DFT results

[r²SCAN] In-doped wurtzite GaN with In on 8.33% of cation sites, (0001) film at +3% biaxial strain, one quasi-random Ga44In4N48 cell (remark: not checked against measurements): static dielectric constant perpendicular to c at fixed strain = 11.02, static dielectric constant parallel to c at constant strain, ε∥^S = 11.36
[LDA] wurtzite AlN with Zn on 16.7% of the cation sites and Hf on 16.7% of the cation sites, (0001) film at 0% biaxial strain, one quasi-random Al32Zn8Hf8N48 cell (remark: not checked against measurements): static dielectric constant perpendicular to c at fixed strain = 9.87, static dielectric constant parallel to c at constant strain, ε∥^S = 13.60
[r²SCAN] Si-doped wurtzite AlN with Si on 6.25% of cation sites and charge-compensating vacancies on 2.08% of cation sites, (0001) film at -2% biaxial strain, one quasi-random Al44Si3N48 cell (remark: not checked against measurements): static dielectric constant perpendicular to c at fixed strain = 7.65, static dielectric constant parallel to c at constant strain, ε∥^S = 9.00
[r2SCAN+rVV10] wurtzite AlN with Li on 8.33% of the cation sites and Hf on 16.7% of the cation sites, stress-free, one quasi-random Al36Hf8Li4N48 cell: static dielectric constant perpendicular to c at fixed strain = 9.13, static dielectric constant parallel to c at constant strain, ε∥^S = 11.72
[PBEsol] wurtzite-type GaN with calcium substituted on 25% and hafnium on 25% of the cation sites, stress-free, one quasi-random Ga24Ca12Hf12N48 cell (remark: not checked against measurements): static dielectric constant perpendicular to c at fixed strain = 11.74, static dielectric constant parallel to c at constant strain, ε∥^S = 14.46
[r2SCAN+rVV10] wurtzite GaN with Sr on 8.33% of the cation sites and Ge on 8.33% of the cation sites, stress-free, one quasi-random Ga40Sr4Ge4N48 cell (remark: not checked against measurements): static dielectric constant perpendicular to c at fixed strain = 10.44, static dielectric constant parallel to c at constant strain, ε∥^S = 11.87
[PBEsol] wurtzite GaN with B on 2.08% of the cation sites, stress-free, one quasi-random Ga47BN48 cell (remark: not checked against measurements): static dielectric constant perpendicular to c at fixed strain = 10.16, static dielectric constant parallel to c at constant strain, ε∥^S = 11.22
[r²SCAN] Er-doped wurtzite GaN with Er on 41.7% of cation sites, stress-free, one quasi-random Ga28Er20N48 cell (remark: not checked against measurements): static dielectric constant perpendicular to c at fixed strain = 11.42, static dielectric constant parallel to c at constant strain, ε∥^S = 14.07